| Compound | Case | Method | Remark | Result |
|---|---|---|---|---|
| the reaction PtCl2(CO)2* → PtCl(CO)2* + Cl* on Si-terminated PtSi(011) (axes b < a < c) precovered with 5.7 Cl per nm² | 1.58 nm² cell | r²SCAN+rVV10//rev-vdW-DF2 | the same calculation in rev-vdW-DF2 missed its lab check on clean surfaces' barriers; the saddle has no imaginary mode on a rigid slab; the surface itself rearranges; the saddle is mainly another motion than the bond's breaking | forward activation barrier from the adsorbed reactant 1.62 eV; transition-state level on the energy profile, with the gas-phase reactant as zero 1.11 eV |
| elementary step CF$_{2}$C(O)CC(CF$_{3}$)O* → CF$_{2}$C(O)CC(CF$_{2}$)O* + F* on the Al/Cu-terminated η2-CuAl(001) surface, with cell axes ordered b < c < a | - | rev-vdW-DF2 | this method missed its lab check | forward activation barrier from the adsorbed reactant 0.43 eV |
| reaction MoO2(acac)2* → MoO(acac)2* + O* on Mo(111) | acac: acetylacetonate | r²SCAN+rVV10//rev-vdW-DF2 | the same calculation in rev-vdW-DF2 missed its lab check; only an estimate, as no saddle converged | forward activation barrier from the adsorbed reactant 0.49 eV; transition-state level on the energy profile, with the gas-phase reactant as zero -7.33 eV |
| the reaction CH3CH2I* → C2H5* + I* on Ru(0001) precovered with 1.9 chd per nm² | 1.59 nm² cell, chd: 1,3-cyclohexadiene | RPBE//rev-vdW-DF2 | further bonds break past the saddle | forward activation barrier from the adsorbed reactant 0.20 eV; transition-state energy relative to the separately adsorbed products 1.38 eV |
| surface reaction RuCl4* → RuCl3* + Cl* on CsCl-type RuSi (110), Ru/Si-terminated, carrying 6.2 Cl per nm² beforehand | in-plane cell area 0.97 nm² | optB88-vdW//rev-vdW-DF2 | the same calculation in rev-vdW-DF2 missed its lab check on clean surfaces' barriers; the surface itself rearranges; the layer rearranges into a higher form than its reference, and a lower one may exist; an adsorbed state may be short-lived; the saddle has no imaginary mode on a rigid slab; the search may have missed a lower arrangement of the layer | forward activation barrier from the adsorbed reactant 0.09 eV |
| dissociation of adsorbed Ta(CH$_{3}$)$_{2}$(NH)Cl to adsorbed Ta(CH$_{3}$)(NH)Cl and CH$_{3}$ on N-terminated ε-TaN(10-11) | - | rev-vdW-DF2 | this method missed its lab check | forward activation barrier from the adsorbed reactant 0.66 eV |
| the reaction CH3CH2CH2* → CH3CH2CH* + H* on Si/Ti-terminated Ti5Si3(0001) | - | rev-vdW-DF2 | this method missed its lab check; the program warned about an electronic state; the barrier may be too low, as DFT didn't follow the whole path | forward activation barrier from the adsorbed reactant 0.98 eV |
| SiCl$_{4}$* → SiCl$_{3}$* + Cl* on Ni/Si-terminated NiSi(111) with 1.9 (EtCp) per nm² already adsorbed | cell cross-section 1.54 nm^2 | rev-vdW-DF2 | this method missed its lab check on clean surfaces' barriers | forward activation barrier from the adsorbed reactant 0.52 eV; transition-state level on the energy profile, with the gas-phase reactant as zero 0.06 eV |